First-principles data

CuO (copper oxide) (No. 131), (101) facet, top layer O, then 2 Cu | r2SCAN meta-GGA | moment within spheres of topmost atoms (Cu) 0.49 μB
InAlVF6 (P312), (11-20) surface, ending in F over F | r2SCAN+U | moment within spheres of topmost atoms (V) 2.15 μB
(110)-oriented C11b FeAl$_{2}$ surface, top layer FeAl$_{2}$, then FeAl$_{2}$ | r2SCAN meta-GGA | moment within spheres of topmost atoms (Fe) 2.22 μB
Co$_{5}$Si (cobalt silicide) (No. 59), (010) facet, top layer half a layer of CoSi, then 2 Co | r2SCAN meta-GGA | moment within spheres of topmost atoms (Co) 1.89 μB
MnNi$_{6}$Ge (manganese nickel germanide) (No. 123), (100) facet, top layer half a layer of NiGe, then 2 Ni | r2SCAN meta-GGA | moment within spheres of topmost atoms (Ni) 0.71 μB | moment within spheres of topmost atoms (Mn) 3.55 μB
TiCr2AlC2 (P63/mmc), (10-10) surface, ending in 0.5 Al (out of TiAl) over Cr (out of CrC), C (out of CrC), TiAl0.5 (out of TiAl) and CrC | r2SCAN meta-GGA | moment within spheres of topmost atoms (Cr) 1.93 μB
(10$\bar{1}$0)-oriented Gd$_{3}$CuSiS$_{7}$ surface (No. 173), top layer S, then S and Gd | r2SCAN meta-GGA | moment within spheres of topmost atoms (Gd) 6.93 μB
TaVO4 (C2/m), (010) surface, ending in TaVO4 over TaVO4 | r2SCAN+U | moment within spheres of topmost atoms (V) 1.46 μB
EuDyCuS3 (Pnma), (001) surface, ending in half a plane of Eu over S | r2SCAN meta-GGA (remark: 4f moments left out) | moment within spheres of topmost atoms (Eu) 6.83 μB
Mn$_{2}$TaS$_{6}$ (manganese tantalum sulfide) (No. 12), (20$\bar{3}$) facet, top layer S (out of TaS$_{2}$), then S (out of MnS$_{2}$), MnS (out of MnS$_{2}$), TaS (out of TaS$_{2}$) and S | r2SCAN+rVV10 | moment within spheres of topmost atoms (Mn) 3.45 μB
Pb$_{2}$CrF$_{7}$ (lead chromium fluoride) (No. 14), (10$\bar{2}$) facet, top layer F, then F, F and F | r2SCAN+U | moment within spheres of topmost atoms (Cr) 2.38 μB
Cs3CoCl5 (I4/mcm), (100) surface, ending in Cs over 2 Cl | r2SCAN+U+rVV10 | moment within spheres of topmost atoms (Co) 2.57 μB
(001)-oriented Zr$_{2}$FeNiIr$_{2}$Al$_{2}$ surface (No. 115), top layer half a layer of NiIr, then ZrAl | r2SCAN meta-GGA | moment within spheres of topmost atoms (Fe) 1.98 μB
MnCuSb (F-43m), (110) surface, ending in MnCuSb over MnCuSb | r2SCAN meta-GGA | moment within spheres of topmost atoms (Mn) 4.27 μB
NiRh2Se4 (C2/m), (100) surface, ending in half a plane of Ni over 2 Se | r2SCAN meta-GGA | moment within spheres of topmost atoms (Ni) 1.06 μB
(010)-oriented CrB-type YCo surface, top layer Y, then Co | r2SCAN meta-GGA | moment within spheres of topmost atoms (Co) 1.54 μB